Calculated properties

Formula  Space group  System  Theory  Remark  Result
RhMg$_2$Ca (010) surface  Pnma  t$_{film}$ = 7.8 Å  HSE06  -  density of states within about 0.2 eV of the Fermi level 0.397 states/eV per atom
tetragonal ZrOS  P4/nmm  neutral Zr vacancy, 24-atom cell  PBEsol  doubtful: the moment doesn't fit the electron count, so bands are partly filled on this k-mesh  net spin moment of the cell 0.591 μB; largest spin moment on one atom 0.067 μB